First-principles data

(100) TiPt2Zn2 surface (No. 12), 9.2 Å slab | r2SCAN meta-GGA | surface energy γ 1.8 J m-2
(100) Pd7In surface (No. 139), 3.9 Å slab | vdW-DF-cx (remark: doubtful: it includes the strain energy of another functional's geometry) | surface energy γ 2.0 J m-2
Cu2GeS3 (Imm2), (100) surface, 9.4 Å film | N12 (remark: doubtful: it includes the strain energy of another functional's geometry) | surface energy γ 0.3 J m-2
(010) SrLaAgSTe2 surface (No. 63), 21.6 Å slab | r2SCAN+D3(BJ)-ATM | surface energy γ 0.7 J m-2
(100) Ti6MoCu surface (No. 139), 6.4 Å slab | DFT (PBEsol) | surface energy γ 2.0 J m-2
(10-10) ScNi3Ga2 surface (No. 194), 3.5 Å slab | HSE06 hybrid DFT (remark: doubtful: it includes the strain energy of another functional's geometry) | surface energy γ 1.9 J m-2
(100) CdSn4Se5 surface (No. 87), 9.3 Å slab | r2SCAN+SOC (remark: doubtful: it includes the strain energy of another functional's geometry) | surface energy γ 0.3 J m-2
(001) InAs surface (No. 136), 4.3 Å slab | DFT (PBEsol) | surface energy γ 0.5 J m-2; vs experimental value: InAs (F-43m): surface energy 0.43 J/m² (single crystal, (110) face, indentation)
Mg2Cd3Te5 (Imm2), (100) surface, 9.2 Å film | HSE06 hybrid DFT | surface energy γ 0.3 J m-2
(100) Mg6CuZn surface (No. 139), 6.6 Å slab | PET-MAD-S 1.6 (machine-learned potential) | surface energy γ 0.9 J m-2
(100) ScFeC2 surface (No. 129), 8.3 Å slab | r2SCAN+rVV10 (remark: doubtful: it includes the strain energy of another functional's geometry) | surface energy γ 2.2 J m-2
(10-11) D019 Fe3Ge surface (No. 194), 15.1 Å slab | r2SCAN meta-GGA (remark: doubtful) | surface energy γ 1.9 J m-2
(10-10) SrPd2In surface (No. 166), 8.0 Å slab | HSE12s+SOC (remark: doubtful: it includes the strain energy of another functional's geometry) | surface energy γ 0.9 J m-2
(100) La4RuIr surface (No. 65), 9.4 Å slab | HSE06 hybrid DFT (remark: doubtful: it includes the strain energy of another functional's geometry) | surface energy γ 0.7 J m-2
(110) Fe2HfF8 surface (No. 121), 7.0 Å slab | SOGGA (remark: doubtful: it includes the strain energy of another functional's geometry) | surface energy γ 0.6 J m-2
Sc2SbBi (Pbcm), (100) surface, 8.3 Å film | HSE06 hybrid DFT (remark: doubtful: it includes the strain energy of another functional's geometry) | surface energy γ 0.9 J m-2
RbAuBr4 (P21/c), (001) surface, 13.1 Å film | mBEEF (remark: doubtful: it includes the strain energy of another functional's geometry) | surface energy γ 0.1 J m-2
(001) SrZrO3 surface (No. 15), 5.5 Å slab | r2SCAN meta-GGA | surface energy γ 0.9 J m-2
(11-20) TiAlN2 surface (No. 166), 4.3 Å slab | DFT (PBEsol) | surface energy γ 3.2 J m-2
(110) Co2Pt surface (No. 139), 3.7 Å slab | HISS (remark: doubtful: it includes the strain energy of another functional's geometry) | surface energy γ 1.5 J m-2
Rb2CuAuCl2Br4 (I4/mmm), (100) surface, 7.4 Å film | r2SCAN+SOC (remark: doubtful: it includes the strain energy of another functional's geometry) | surface energy γ 0.1 J m-2
Pd2AgSn2 (P-3m1), (10-10) surface, 3.9 Å film | r2SCAN meta-GGA | surface energy γ 1.2 J m-2
(101) V3Mn2Fe surface (No. 123), 10.8 Å slab | r2SCAN meta-GGA (remark: doubtful) | surface energy γ 2.5 J m-2
(100) Hf2Nb3C2N3 surface (No. 12), 13.8 Å slab | PET-OMAD-S (machine-learned potential) | surface energy γ 3.8 J m-2
(110) Pd2AgSb surface (No. 225), 11.4 Å slab | AM05 (remark: doubtful: it includes the strain energy of another functional's geometry) | surface energy γ 1.0 J m-2
(10-11) V2Pd2C surface (No. 166), 7.3 Å slab | HSE06 hybrid DFT (remark: doubtful: it includes the strain energy of another functional's geometry) | surface energy γ 1.9 J m-2
(110) MnFe3 surface (No. 123), 7.8 Å slab | PET-OMat-S (machine-learned potential) | surface energy γ 2.5 J m-2
(110) Ti4AgZn surface (No. 123), 4.2 Å slab | HSE06 hybrid DFT (remark: doubtful: it includes the strain energy of another functional's geometry) | surface energy γ 2.0 J m-2
(010) GaAl2B2N5 surface (No. 44), 7.1 Å slab | DFT (PBEsol) | surface energy γ 2.9 J m-2
TaPd8 (I4/mmm), (100) surface, 16.5 Å film | HSE06 hybrid DFT (remark: doubtful: it includes the strain energy of another functional's geometry) | surface energy γ 1.8 J m-2
(110) IrRhZnAl surface (No. 216), 6.3 Å slab | optB88-vdW | surface energy γ 2.1 J m-2
millerite (NiS) (No. 160), (11-20) surface, 14.1 Å slab | DFT (PBEsol) | surface energy γ 0.8 J m-2